First-principles data

[r2SCAN meta-GGA] CuAu7Al2 (space group I4/mmm, no. 139): mean atoms-in-molecules (AIM) charge on Cu = 0.42 e, mean atoms-in-molecules (AIM) charge on Au = -0.66 e, mean atoms-in-molecules (AIM) charge on Al = 2.08 e
[r2SCAN+U+rVV10] Fe2TcBr8 (space group C2/m, no. 12): mean atoms-in-molecules (AIM) charge on Fe = 1.20 e, mean atoms-in-molecules (AIM) charge on Tc = 1.39 e, mean atoms-in-molecules (AIM) charge on Br = -0.47 e
[r2SCAN+rVV10] Cs5SbS4F2 (space group Amm2, no. 38): mean atoms-in-molecules (AIM) charge on Cs = 0.85 e, mean atoms-in-molecules (AIM) charge on Sb = 1.68 e, mean atoms-in-molecules (AIM) charge on S = -1.03 e, mean atoms-in-molecules (AIM) charge on F = -0.89 e
[r2SCAN meta-GGA] Li3AgU3Se8 (space group R-3m, no. 166): mean atoms-in-molecules (AIM) charge on Li = 0.91 e, mean atoms-in-molecules (AIM) charge on Ag = 0.40 e, mean atoms-in-molecules (AIM) charge on U = 1.95 e, mean atoms-in-molecules (AIM) charge on Se = -1.12 e
[r2SCAN+U] MnPtF6 (space group R-3, no. 148): mean atoms-in-molecules (AIM) charge on Mn = 1.74 e, mean atoms-in-molecules (AIM) charge on Pt = 2.05 e, mean atoms-in-molecules (AIM) charge on F = -0.63 e
[r2SCAN meta-GGA] gamma2-AuZn3: mean atoms-in-molecules (AIM) charge on Au = -1.03 e, mean atoms-in-molecules (AIM) charge on Zn = 0.34 e
[r2SCAN meta-GGA] Sc3Pt2Sn3 (space group P-62m, no. 189): mean atoms-in-molecules (AIM) charge on Sc = 1.59 e, mean atoms-in-molecules (AIM) charge on Pt = -1.76 e, mean atoms-in-molecules (AIM) charge on Sn = -0.42 e
[r2SCAN meta-GGA] Ca6Zn2Sn (space group Immm, no. 71): mean atoms-in-molecules (AIM) charge on Ca = 1.21 e, mean atoms-in-molecules (AIM) charge on Zn = -1.82 e, mean atoms-in-molecules (AIM) charge on Sn = -2.64 e
[r2SCAN meta-GGA] Mg3Ru2IrSn3 (space group P-62m, no. 189): mean atoms-in-molecules (AIM) charge on Mg = 1.58 e, mean atoms-in-molecules (AIM) charge on Ru = -1.18 e, mean atoms-in-molecules (AIM) charge on Ir = -2.33 e, mean atoms-in-molecules (AIM) charge on Sn = -0.02 e
[r2SCAN meta-GGA] W2Mn3Si (space group P6_3/mmc, no. 194): mean atoms-in-molecules (AIM) charge on W = 0.26 e, mean atoms-in-molecules (AIM) charge on Mn = 0.00 e, mean atoms-in-molecules (AIM) charge on Si = -0.53 e
[r2SCAN meta-GGA] Li3MnZr2Se6 (space group C2/m, no. 12): mean atoms-in-molecules (AIM) charge on Li = 0.90 e, mean atoms-in-molecules (AIM) charge on Mn = 1.17 e, mean atoms-in-molecules (AIM) charge on Zr = 1.97 e, mean atoms-in-molecules (AIM) charge on Se = -1.30 e
[r2SCAN meta-GGA] Sc12Co6Si (space group Im-3): mean atoms-in-molecules (AIM) charge on Co = -1.89 e, mean atoms-in-molecules (AIM) charge on Si = -2.49 e
[r2SCAN meta-GGA] La11Au4In9 (space group Cmmm, no. 65): mean atoms-in-molecules (AIM) charge on La = 1.30 e, mean atoms-in-molecules (AIM) charge on Au = -1.47 e, mean atoms-in-molecules (AIM) charge on In = -0.94 e
[r2SCAN meta-GGA] Ag3Zn2Al (space group Cmmm, no. 65): mean atoms-in-molecules (AIM) charge on Ag = -0.60 e, mean atoms-in-molecules (AIM) charge on Zn = 0.30 e, mean atoms-in-molecules (AIM) charge on Al = 1.18 e
[r2SCAN meta-GGA] NbVPt4 (space group Pmmm, no. 47): mean atoms-in-molecules (AIM) charge on Nb = 1.45 e, mean atoms-in-molecules (AIM) charge on V = 1.30 e, mean atoms-in-molecules (AIM) charge on Pt = -0.69 e
[r2SCAN meta-GGA] BaTiPt (space group P4/nmm): mean atoms-in-molecules (AIM) charge on Ba = 1.05 e, mean atoms-in-molecules (AIM) charge on Ti = 1.33 e, mean atoms-in-molecules (AIM) charge on Pt = -2.38 e
[r2SCAN meta-GGA] Sr2ZnSi (space group Amm2, no. 38): mean atoms-in-molecules (AIM) charge on Sr = 1.29 e, mean atoms-in-molecules (AIM) charge on Zn = -0.96 e, mean atoms-in-molecules (AIM) charge on Si = -1.62 e
[r2SCAN meta-GGA] Au12Ge (space group Im-3, no. 204): mean atoms-in-molecules (AIM) charge on Au = -0.05 e, mean atoms-in-molecules (AIM) charge on Ge = 0.59 e
[r2SCAN+rVV10] C11H12ClNO4 (space group P-1, no. 2): mean atoms-in-molecules (AIM) charge on C = 0.29 e, mean atoms-in-molecules (AIM) charge on H = 0.31 e, mean atoms-in-molecules (AIM) charge on O = -1.22 e, mean atoms-in-molecules (AIM) charge on N = -1.36 e, mean atoms-in-molecules (AIM) charge on Cl = -0.76 e
[r2SCAN meta-GGA] MnPd3Cu2 (space group P-3m1): mean atoms-in-molecules (AIM) charge on Mn = 0.93 e, mean atoms-in-molecules (AIM) charge on Pd = -0.44 e, mean atoms-in-molecules (AIM) charge on Cu = 0.19 e
[r2SCAN meta-GGA] ScCuZn2 (space group F-43m): mean atoms-in-molecules (AIM) charge on Sc = 1.47 e, mean atoms-in-molecules (AIM) charge on Cu = -0.72 e, mean atoms-in-molecules (AIM) charge on Zn = -0.38 e
[r2SCAN meta-GGA] Ca4Pd3Ag2 (space group C2/m): mean atoms-in-molecules (AIM) charge on Ca = 1.34 e, mean atoms-in-molecules (AIM) charge on Pd = -1.25 e, mean atoms-in-molecules (AIM) charge on Ag = -0.82 e
[r2SCAN+U+rVV10] CaAgMoCl6 (space group P-31c, no. 163): mean atoms-in-molecules (AIM) charge on Ag = 0.68 e, mean atoms-in-molecules (AIM) charge on Ca = 1.59 e, mean atoms-in-molecules (AIM) charge on Mo = 1.74 e, mean atoms-in-molecules (AIM) charge on Cl = -0.67 e
[r2SCAN meta-GGA] Mn2Sn (space group P63/mmc): mean atoms-in-molecules (AIM) charge on Mn = 0.37 e, mean atoms-in-molecules (AIM) charge on Sn = -0.74 e
[r2SCAN+U] CsKMoF6 (space group P-31c, no. 163): mean atoms-in-molecules (AIM) charge on Cs = 0.95 e, mean atoms-in-molecules (AIM) charge on K = 0.91 e, mean atoms-in-molecules (AIM) charge on Mo = 2.62 e, mean atoms-in-molecules (AIM) charge on F = -0.75 e
[r2SCAN meta-GGA] La3CrWO6S3 (space group P6_3/m, no. 176): mean atoms-in-molecules (AIM) charge on La = 2.15 e, mean atoms-in-molecules (AIM) charge on Cr = 1.36 e, mean atoms-in-molecules (AIM) charge on W = 3.06 e, mean atoms-in-molecules (AIM) charge on O = -1.24 e, mean atoms-in-molecules (AIM) charge on S = -1.14 e
[r2SCAN+rVV10] C10H14Cl4N4Zn (space group C2/c, no. 15): mean atoms-in-molecules (AIM) charge on Zn = 1.16 e, mean atoms-in-molecules (AIM) charge on C = 0.31 e, mean atoms-in-molecules (AIM) charge on N = -1.33 e, mean atoms-in-molecules (AIM) charge on H = 0.27 e, mean atoms-in-molecules (AIM) charge on Cl = -0.70 e
[r2SCAN meta-GGA] BaPd6As2 (space group P4/mmm, no. 123): mean atoms-in-molecules (AIM) charge on Ba = 1.36 e, mean atoms-in-molecules (AIM) charge on Pd = -0.12 e, mean atoms-in-molecules (AIM) charge on As = -0.31 e
[r2SCAN meta-GGA] YbBe2H6 (space group P-1, no. 2): mean atoms-in-molecules (AIM) charge on Yb = 1.59 e, mean atoms-in-molecules (AIM) charge on Be = 1.63 e, mean atoms-in-molecules (AIM) charge on H = -0.81 e
[r2SCAN meta-GGA] LaSnS3 (space group Pnma, no. 62): mean atoms-in-molecules (AIM) charge on La = 1.93 e, mean atoms-in-molecules (AIM) charge on Sn = 1.33 e, mean atoms-in-molecules (AIM) charge on S = -1.09 e
[r2SCAN meta-GGA] Na2Au2P2S6 (space group C2, no. 5): mean atoms-in-molecules (AIM) charge on Na = 0.89 e, mean atoms-in-molecules (AIM) charge on Au = 0.11 e, mean atoms-in-molecules (AIM) charge on P = 1.24 e, mean atoms-in-molecules (AIM) charge on S = -0.75 e
[r2SCAN meta-GGA] Ca2ZnWN4 (space group Pmn2_1, no. 31): mean atoms-in-molecules (AIM) charge on Ca = 1.49 e, mean atoms-in-molecules (AIM) charge on Zn = 1.11 e, mean atoms-in-molecules (AIM) charge on W = 2.40 e, mean atoms-in-molecules (AIM) charge on N = -1.63 e